Calculated properties

cubic Ca$_{6}$TaO$_{8}$(111) surface (space group Fm-3m)
functional: r2SCAN meta-GGA
adsorption energy of whole CH4 in r2SCAN: -0.51 eV

monoclinic KSc$_{3}$SnS$_{6}$ (space group P2$_{1}$/m)
functional: r²SCAN+rVV10
magnetic moment: 0.0 μB per atom

monoclinic Ba$_{7}$SrPb$_{6}$Ti$_{2}$O$_{24}$ (space group Cm)
functional: HSE06 hybrid DFT
theoretical band gap with spin-orbit coupling: 1.52 eV
density: 7.80 g/cm³
energy above competing phases: 15 meV/atom

orthorhombic La$_{2}$TeO$_{6}$ (space group P2$_{1}$2$_{1}$2$_{1}$)
functional: derived from HSE06, and from the study of self-trapping (r²SCAN, with the carrier's self-interaction removed), with any spin-orbit correction
theoretical band gap, with any spin-orbit shift, less the depth of the self-trapped electron's level: 2.68 eV

hexagonal PdBi(10-12) surface (space group P6$_{3}$/mmc)
functional: r²SCAN+rVV10
surface energy: 1.0 J/m²

LiB6C (space group Amm2)
functional: HSE06 hybrid DFT
theoretical band gap: 2.0 eV

Ni2TiSi2O8 (space group P21/c)
functional: r²SCAN+U
bulk modulus: 118 GPa

tetragonal Li$_{2}$MgZn$_{2}$Sn$_{2}$S$_{8}$ (space group P-4)
functional: r2SCAN meta-GGA
density: 3.30 g/cm³
cohesive energy: 3.51 eV/atom

monoclinic EuMg$_{3}$(BF$_{4}$)$_{8}$ (space group C2/m)
functional: r²SCAN+rVV10
bulk modulus: 19 GPa

trigonal ordered In$_{0.9375}$Ga$_{0.0625}$N (space group P3m1)
functional: HSE06 hybrid DFT
theoretical band gap: 0.8 eV

orthorhombic Sc$_{4}$ZrN$_{5}$(010) surface (space group Immm)
functional: r2SCAN meta-GGA
surface energy: 1.4 J/m²

cubic Sc$_{5}$Se$_{6}$S$_{2}$ (space group P4$_{3}$32)
functional: r²SCAN+rVV10
shear modulus: 27 GPa
Young's modulus: 69 GPa

tetragonal KTi4GeO2Te2 (space group P4/mmm, no. 123), compare: mixture
functional: RPBE against the same mixture relaxed again
energy in RPBE above the mixture of its competing phases: 33 meV per atom

rhombohedral WB$_{6}$O$_{12}$ (space group R-3)
functional: r2SCAN meta-GGA
theoretical band gap: 3.9 eV

tetragonal Sc$_{6}$Rh$_{8}$Hg$_{3}$ (space group P4/mmm)
functional: r2SCAN meta-GGA
volume: 17 Å³ per atom

rhombohedral ordered In$_{0.5}$Al$_{1.5}$O$_{3}$ (space group R3)
functional: r²SCANh
theoretical least direct gap: 5.56 eV
density: 5.19 g/cm³
energy above competing phases: 63 meV/atom